compound & symmetry & functional & density of states within about 0.4 eV of the Fermi level [states/eV per atom] \\
\hline
Zr4V4W3Re & C2/m & MS2 & 0.940 \\